At the r2SCAN+rVV10 level, polar orthorhombic (Pca21) HfO₂ with Be on 3.12% of the cation sites and compensating vacancies on 1.56% of the O sites ((001) thin film, in-plane biaxial strain 0%, one Hf₃₁BeO₆₃ quasirandom supercell, homogeneous ferroelectric switching with the path passing through the tetragonal polymorph) (remark: the tetragonal structure is distorted) shows an average anion displacement relative to the cations of 0.539 Å and a path-averaged Z* per anion of -1.95 e.